formula, method, remark, density [g/cm³], Young's modulus [GPa], mean coordination, mean bond length [Å], formation energy [eV/atom]
amorphous Ge0.5Te0.17Se0.24S0.09, r²SCAN+rVV10, a learned potential made the glass, 4.883, 31.9, 3.01, 2.528, -0.0616